Simulation summary

Q: What does HSE give for the Cl_O-Mg_Ga associate in beta-Ga₂O₃ (charge +1, spin 1/2, on the O site with 3 Ga at a mean 1.91 Å and the Ga site with 6 O at a mean 2.00 Å, about C1 symmetry, nucleus: Mg with 5 O at 1.95 to 2.17 Å and 1 Cl at 2.40 Å, part of the defect, 2.17 Å from the atom with the most spin) (remark: the isotropic part lacks core polarization)?
A: The principal ²⁵Mg hyperfine value (smallest in size) is 1.26 MHz, the principal ²⁵Mg hyperfine value (middle in size) is 2.07 MHz and the principal ²⁵Mg hyperfine value (largest in size) is 2.09 MHz.

Task: estimate the HSE result for Hf on Al's site next to Mg on Al's site in θ-Al2O3 (C2/m) (charge +1, spin 1/2, on the Al site with 6 O at a mean 1.93 Å and the Al site with 6 O at a mean 1.93 Å, about C1 symmetry, nucleus: Mg with 6 O at 1.97 to 2.09 Å, part of the defect, 2.08 Å from the atom with the most spin) (remark: HSE06, which gave the structure, may spread the hole too far; the isotropic part lacks core polarization).
Answer: principal ²⁵Mg hyperfine value (smallest in size) 1.44 MHz, principal ²⁵Mg hyperfine value (middle in size) 2.23 MHz and principal ²⁵Mg hyperfine value (largest in size) 2.23 MHz